Simulation summary

rev-vdW-DF2 run on reaction TiCpCl3* → TiCl3* + (Cp)* on Al-terminated Al3Ti(110) precovered with 5.0 C2H5 per nm², surface cell area 1.4 nm² (remark: the program warned about an electronic state; the layer rearranges into a higher form than its reference, and a lower one may exist; a lower path, on which other bonds change too, may exist) finished: titanium-carbon distance in the activated complex (bond being broken) = 3.37 Å, imaginary frequency of the transition state (magnitude, rigid slab) = 81 cm^-1, ZPVE correction to the forward barrier height = -0.13 eV
LAK on r2SCAN geometries run on InGaZnO₄ (amorphous), O atom (bonded to 1 In and 2 Ga; 2.75 Å from the defect) at an O vacancy (charge +2; the missing O was bonded to 1 In, 1 Ga and 2 Zn; nearest metals Zn at 1.9 Å, Ga at 2.0 Å, Zn at 2.4 Å, In at 2.5 Å and Ga at 3.2 Å) (remark: such values missed their lab check; a learned potential made the glass) finished: C_Q(¹⁷O) = 4.97 MHz
HSE06+D3(BJ) run on V_Mo near the a-SiO₂/1L-MoS₂ interface, interface 1, 3.1 Å into the single-layer MoS₂, bonded to 6 S (remark: one site in one model; shallow levels aren't counted; includes a wider rearrangement of the stack; the carrier is trapped on other atoms nearby; a broken-symmetry spin state) finished: thermodynamically stable charge state for a Fermi energy at the VBM of single-layer MoS₂ = 1 e, equilibrium charge state (EF at the 1L-MoS₂ CBM) = -2 e
PBE0-D3(BJ)/SMD//B3LYP-D4 run on HF₂⁻-mediated scission of the B–N bond in B(NH₂)₂–NHB(NH₂)₂ in water (boron nitride cluster model), 3 additional explicit water molecules, 1 M etchant, associative mechanism (remark: this method missed its lab check) finished: product-complex free energy at 25 °C, referenced to the free reactants = -8.5 kJ/mol
DLPNO-CCSD(T)/CBS//B3LYP-D4 plus ωB97M-V/SMD solvation run on aqueous substitution reaction between H₃PO₄ and Sn(OH)(CH₃)₂(OSn(OH)₂(CH₃)) yielding Sn(OH)(CH₃)₂(OP(O)(OH)₂) and Sn(OH)₃(CH₃), solutes in molecular (undissociated) form, 1 M in pure water, implicit solvation only (remark: checked against only a few measurements) finished: G(products) − G(reactants) at 25 °C = -40.5 kJ/mol
r2SCAN+rVV10//rev-vdW-DF2 run on the reaction Ni(CH2CHCH2)(Cp)* → Ni(CH2CHCH)(Cp)* + H* on Ni/Si-terminated NiSi(111) precovered with 7.8 Ni per nm², 1.16 nm² cell (remark: the same calculation in rev-vdW-DF2 missed its lab check on clean surfaces' barriers; an adsorbed state may be short-lived; the barrier may be far too high, as the path may not begin at the reactant's lowest pose) finished: forward activation barrier from the adsorbed reactant = 1.10 eV
LAK on r2SCAN geometries run on amorphous Ga-Zn-O with Ga:Zn = 1:2, O atom (bonded to 1 Ga and 3 Zn; 2.98 Å from the defect) at an O vacancy holding one H (charge -1; as H on metal; the missing O was bonded to 1 Ga and 3 Zn; nearest metals Zn at 1.7 Å, Ga at 1.9 Å, Zn at 1.9 Å, Zn at 2.0 Å and Zn at 3.5 Å) (remark: such values missed their lab check; a learned potential made the glass; it may ionize in a larger cell; metals trap two of the electrons, and in HSE06 such forms are almost never as stable as charge +1) finished: C_Q(¹⁷O) = -3.06 MHz
ωB97M-V/SMD//B3LYP-D4 with 12 explicit outer waters run on aqueous half-reaction [As(HPO4)(OH)4]⁻ + 2 e⁻ ⇌ [AsO(PO4)(OH)]³⁻ + 2 H2O, ligand, in any protonation state: phosphate (remark: the method's mean absolute error on like measurements is 0.19 V) finished: E° vs SHE = 0.08 V
r2SCAN on r2SCAN+rVV10 geometries run on clean Ge(100)-p(2×2) surface with asymmetric dimers, surface Ge atom (bonded to 3 Ge, and to O of the adsorbate; 0.6 Å below the adsorbate-free surface's top heavy atom; one of 2 alike) beside intact adsorbed O2, coverage 0.78 × 10¹⁴ cm⁻² (remark: at best metastable, as a reacted form is lower) finished: Q_Bader of Ge (ground state) = 0.50 e, Bader charge on core-ionised Ge, counting the hole's positive charge = 0.28 e, max–min spread in initial-state Ge 3d5/2 chemical shifts among like atoms = 0.18 eV
rev-vdW-DF2//r2SCAN+rVV10 run on bare (001) face of beta-phase Mo₂N, etch step *NH2 + *NH → *N + NH3(g) (NH3 forming from NH2 and a neighbouring NH; once the site has reacted with 3 HBr), 1.44 nm² surface cell (remark: not checked against measurements; its electronic state is in doubt; other bonds change too; r2SCAN+rVV10's magnetism here may be an artefact; the initial surface may have a lower form; the surface is metastable, as it has a lower form) finished: ΔE_rxn (to separated products) = 1.33 eV, ΔEr for forming the adsorbed products, before they desorb = 0.29 eV
ωB97M-V without VV10//ωB97X-D3(BJ) run on gaseous Zr(GeH3)(NMe2)3, name: tris(dimethylamido)(germyl)zirconium (remark: not checked against measurements) finished: mean electronic polarisability at zero frequency = 28.3 Å3
rev-vdW-DF2//r2SCAN+rVV10 run on diamond(100)-(2×1), with one H on each dimer atom, after replacing 11.9 H per nm² by Cl, 1.01 nm² cell (remark: r2SCAN+rVV10 missed its lab check on level shifts) finished: ΔE_vac vs. the unmodified surface (referenced to the potential deep in the slab) = 2.25 eV
DFT (PBEsol) run on adsorbate-free rutile SnO₂(110), band of the Sn-Cl stretch of Cl bonded to Sn (one mode per cell) at the reacting site after the step MoO2Cl2 → MoO2Cl* + Cl*, cell area 1.3 nm² (remark: the product may have lower forms) finished: average length of the stretching bonds = 2.352 Å
r2SCAN meta-GGA run on corundum (aluminum(III) oxide), Zn_Al–Si_Al, energetically preferred configuration in each charge state (remark: not checked against measurements) finished: Ω_rel at q = 0 = 1.9 Å3, dE_f/dε for biaxial strain in the (001) plane, tension positive, q = 0 = -51 meV/%, strain derivative of the defect formation energy under uniaxial tension along [100], charge state 0 = -18 meV/%
LDA on PBEsol geometries run on hexagonal Al₃Y [P6₃/mmc], random distribution of Y on the Al sublattice, 8% of Al sites, equivalent to 6.2 per 100 total lattice sites finished: density of states at the Fermi level = 0.48 states/(eV atom)
RPBE//rev-vdW-DF2 run on Ir(PF₃)₄ adsorbed on the Ir(111) surface precovered with 3.7 × 10^14 N atoms/cm², surface cell area 1.61 nm² (remark: the same calculation in rev-vdW-DF2 missed its lab check on clean surfaces; an adsorbed state may be short-lived) finished: formation energy (reference phases: Ir(s), HF(g), PH₃(g), H₂(g)) = -4.39 eV
HSE06 hybrid DFT run on diamond cubic elemental silicon, S_Si–Au_Si, charge 0, spin 1/2, about Cs symmetry, nucleus: Si with 4 Si at 2.35 to 2.36 Å, 5.86 Å from the atom with the most spin, mean of 2 alike (remark: the isotropic part lacks core polarization) finished: weakest principal silicon-29 hyperfine coupling = -8.69 MHz, middle principal silicon-29 HFC value by magnitude = -8.93 MHz, ²⁹Si principal hyperfine coupling constant of largest magnitude = -14.5 MHz
r2SCAN meta-GGA run on IrAl [Pm-3m], interstitial Br, another low site, Br next to 2 Al and 4 Ir, 1.57 Å from the nearest ideal Al site (remark: the real crystal is probably full of vacancies, unlike this ideal one) finished: nearest Br–Al separation = 2.17 Å, nearest Br–Ir separation = 2.26 Å
r2SCAN meta-GGA run on tungsten at the coincidence-lattice interface of iridium (111) with the nitrogen-terminated (0001) face of WC-type TaN, interfacial solute density of one atom per 1.02 nm², 16:13 surface cells in coincidence at 13.9°, TaN side strained by 2.7% and 2.7% (remark: this method missed its lab check; an idealized interface, with no sites tried inside the TaN; the fracture surfaces are metastable) finished: free-surface minus interface segregation energy per solute atom (Rice-Wang, negative = embrittling), with the solute on the TaN fracture surface = 1.41 eV, shift in the work of separation per unit interface area due to segregation, for cleavage leaving the solute on TaN = 0.22 J m⁻²
r2SCAN molecular dynamics run on originally bare, Si–O–Si-bridged α-quartz SiO₂(0001) to which HCl has been added at 7.0 per nm², recoil ejection of H from the surface, kick along the outward normal to the H atom and not to its ligands, which has 1 H-Cl bond to the surface or its ligands and lies 0.05 Å below the highest atom, 1.44 nm² cell at 0 K (remark: not checked against measurements; a weaker kick sends it skimming sideways, and might free it in the end; from the kinematics of one elastic head-on hit from behind, so not a sputtering threshold) finished: incident He ion energy Ei at which T_max reaches the recoil threshold = 9.31 eV, incident Ne ion energy Ei at which T_max reaches the recoil threshold = 33.0 eV, incident Ar ion energy Ei at which T_max reaches the recoil threshold = 62.3 eV, incident Kr ion energy Ei at which T_max reaches the recoil threshold = 127 eV, incident Xe ion energy Ei at which T_max reaches the recoil threshold = 198 eV, critical electron-beam energy for recoil ejection = 2.74 keV
DFT (PBEsol) run on clean Si₀.₅Ge₀.₅(001)-2×1, band of the umbrella of CH3 bonded to Si (one mode per cell) at the reacting site after the step SiH3CH3(g) → SiH2CH3* + H* (at the two atoms of one dimer (bare Si and bare Si)), cell area 2.5 nm² (remark: the product may have lower forms) finished: ω_harm = 1204 cm^-1
ωB97M-V//ωB97X-D3(BJ) run on gas-phase dissociative electron attachment e⁻ + LaH(iPr)2 → LaH(iPr)⁻ (rearranged) + iPr (remark: not checked against measurements) finished: thermochemical onset at 0 K = 2.02 eV
r2SCAN ΔSCF run on wurtzite AlN [P63mc], B on Al's site next to Mg on Al's site, charge -1, atom: B with 4 N at 1.59 to 1.73 Å, part of the defect (remark: such values missed their lab check, which had only other elements) finished: B 1s core-level shift with respect to B_Al in the 0 charge state = -0.61 eV, initial-state B 1s binding-energy shift with respect to the B_Al defect with charge 0 = -0.63 eV, final-state contribution to the B 1s core-level shift relative to B on the Al site in charge state 0 = 0.02 eV
CCSD(T)//ωB97X-D3(BJ) run on reaction MnCl(CO)₃(g) + e⁻ → Mn(CO)₃⁻(g) + Cl(g) (remark: not checked against measurements; some of this molecule's thresholds have a large triples correction; a ground state's spin is unsure) finished: thermochemical onset at 0 K = 3.24 eV
r2SCAN+rVV10 run on a free-standing (0001) film of 7 cation layers cut from wurtzite (P63mc) GaN, 2×2 cell, with 3 × (OH⁻ added on the positive face and H⁺ added on the negative face), doped with 1 Sc for Ga per 35 Å² cell, dopants in the outermost cation layer at the polarization's negative face (remark: not checked against measurements) finished: site-averaged scandium effective coordination number = 3.9, mean Sc bond distance = 2.034 Å, average Bader charge on the scandium atoms = 1.89 e, mean change in the vectors of bonds distant from the dopant sites = 0.00 Å
HSE06 hybrid DFT run on 4H-carborundum, Mg_Si–B_C, energetically preferred configuration in each charge state (remark: the pair may not be bound; not checked against measurements) finished: relaxation volume ΔV_rel of the -3 charge state, Fermi energy at the valence band edge = 13.3 Å3, charge-state -3 relaxation volume, Fermi level pinned to the conduction band edge = 12.1 Å3, formation energy shift per percent of tensile biaxial (001) strain, q = -3, at EF = EV = -309 meV/%, strain derivative of the defect formation energy under uniaxial tension along [100], charge state -3, Fermi level at the VBM = -122 meV/%
HSE06 hybrid DFT run on cubic gallium monoarsenide, Sn_As, overall spin moment 1 μB when the defect charge is 0, 0 μB when it is -1 (remark: such barriers missed their lab check, and real ones can be far lower) finished: classical electron capture barrier at charge 0 from the configuration coordinate diagram = 0.78 eV
HSE06 hybrid DFT run on a Ge dangling bond (backed by three Ge) with added F near the interface of nitrided GeO2 on Ge(001), 0.9 Å into the Ge from interface 2 (remark: one site in one model; shallow levels aren't counted; a lower structure may be missing) finished: thermodynamically stable charge state across the entire band gap of Ge = 0.00 e
r2SCAN on HSE06 geometries run on m-hafnium(IV) oxide, Hᵢ–Ta_Hf, charge +1, spin 1/2, about C1 symmetry, nucleus: O with 1 H at 1.91 Å, 1 Ta at 2.06 Å and 2 Hf at 2.08 to 2.14 Å, 2.06 Å from the atom with the most spin (remark: this charge is never the stable one; in a test radical the isotropic part was over 25% off the all-electron value) finished: isotropic part of the ¹⁷O hyperfine tensor = -0.68 MHz, anisotropic part b of the ¹⁷O hyperfine interaction (A∥ = a_iso + 2b) = -3.51 MHz
DFT (PBEsol) run on palladium cluster (n = 5) on a bare TiC(100) substrate, without surface reaction (remark: the same calculation in r2SCAN+rVV10 missed its lab check) finished: energy of the heaped or upright form relative to the flat-lying form = 0.07 eV
HSE06 on r2SCAN geometries run on amorphous In-Ga-Zn-O (In:Ga:Zn = 1:3:6), O atom (bonded to 1 Ga and 2 Zn at 1.80 to 1.92 Å), pristine, quenched model 6 (remark: such values missed their lab check; a learned potential made the glass) finished: C_Q(¹⁷O) = 5.34 MHz
B3LYP-D4/C-PCM run on H₃O⁺-assisted cleavage of the Si–N bond by H₃PO₄ in water for the Si(CH₃)₂(NH₂)-NHSiH₃ cluster model of SiCN, 1 M pre-complexed etchant, +3 explicit H2O, associative route (remark: this method missed its lab check; the vibrations don't confirm a saddle; ωB97M-V's Si-N barriers are far below those from measured etch rates) finished: ΔG(lower → upper point) at T = 25 °C using the barrier-determining pair from ωB97M-V = 33.7 kJ/mol